DFT results

4H-carborundum, N–Cl defect pair (N(C)–Cl(C)), 4H polytype, charge -1, spin 1/2, on the hexagonal site of C and the hexagonal site of C, about C1 symmetry, nucleus: Si with 4 C at 1.88 to 1.89 Å, 2.68 Å from the atom with the most spin
functional: HSE06
remark: rough, as it's sensitive to the k-mesh; the isotropic part lacks core polarization
isotropic ²⁹Si hyperfine parameter A_iso: -29.8 MHz
anisotropic ²⁹Si hyperfine constant b (A∥ = a + 2b): -1.44 MHz

interstitial H near the interface of Al2O3 on 4H-SiC(0001), 2.4 Å into the amorphous Al2O3 from interface 2, the C face, (000-1), of 4H-SiC against Al2O3, bonded to 1 O at charge +1, bonded to 2 Al at charge -1
functional: TASK
remark: one site in one model; its depth differs with its charge; the same calculation in HSE06 missed its lab check
+1/-1 trap level above the valence band edge of 4H-SiC: 1.20 eV

short-circuited Fe(001)/BaTiO3(001)/Fe(001) capacitor with a tetragonal P4mm film, 16 cation planes thick, ending in TiO2 below and BaO above, bcc Fe strained to fit the film, abrupt single-domain model, polarized away from the top interface
functional: r²SCAN+rVV10
remark: not checked against measurements; carriers spilled into the film in r2SCAN+rVV10, so barriers and fields reflect a pinned band edge, not the interface
Pz(film center)/Pz(bulk): 94 %

near-interface In-O bond (regular, non-defective) in the Al2O3/In0.5Ga0.5As(001) stack with the cation-terminated substrate, 0.5 Å into the amorphous Al2O3 from interface 1, the upper cation-terminated (001) face of In0.5Ga0.5As against Al2O3, total charge 0, reaction: In-O + H2O → In-OH + H-O
functional: r²SCAN
remark: one path at one site in one model; not checked against measurements
initial-state energy, EIS, with the lone neutral site and H2O in the gas phase as the energy zero: 0.35 eV
transition-state energy, ETS, with the bare neutral site and H2O in the gas phase as the energy zero: 0.82 eV

an As dangling bond (backed by two Ga and one As) with added OH near the interface of Al2O3 on As-terminated GaAs(001), 1.2 Å into the GaAs from interface 2, the lower As-terminated (001) face of GaAs against Al2O3
functional: HSE06
remark: one site in one model; the site was built around H, so may be tight; a lower structure may be missing; the passivant doesn't stay bonded at the defect; the defect moves or rebonds away from this site; its depth differs with its charge; not checked against measurements
ΔE_pass vs. O2 and H2 molecules, Fermi level at the GaAs midgap (exothermic < 0): -3.42 eV
passivation energy E_pass (H2O in, 1/2 H2 out, negative = exothermic) at midgap Fermi level of GaAs: -0.80 eV

protolysis of Ti(N(CH3)2)4 by HI in the gas phase, giving Ti(N(CH3)2)3I and HN(CH3)2
functional: ωB97X-D3(BJ)
entropy of reaction at 298 K and 1 bar: 13.6 J/(mol K)
ΣZPE(products) − ΣZPE(reactants): 19.9 kJ mol⁻¹

a-In–Ga–Zn–O with cation ratio In:Ga:Zn = 3:2:1, Zn atom (with a share of the trapped electrons; neighbours O at 1.94, 2.00 and 2.19 Å; nearest metal Ga at 2.53 Å; 1.48 Å from the defect) at an O vacancy (charge 0; the missing O was bonded to 1 In, 1 Ga and 1 Zn; nearest metals Zn at 1.5 Å, Ga at 1.7 Å, In at 2.5 Å, In at 3.1 Å and Ga at 3.4 Å)
functional: HSE06 ΔSCF on r²SCAN geometries
remark: not checked against measurements; a learned potential made the glass
Zn 2p core-level binding energy shift relative to the Zn average in the defect-free film: 0.25 eV

H2O* + I* → HI* + OH* on Al-terminated NiAl(100)
functional: r²SCAN+rVV10//rev-vdW-DF2
remark: the same calculation in rev-vdW-DF2 missed its lab check; a lower minimum lies just before the saddle; no saddle was found on the path
forward barrier on the proposed reaction coordinate, measured from the reactants adsorbed apart from each other: 1.07 eV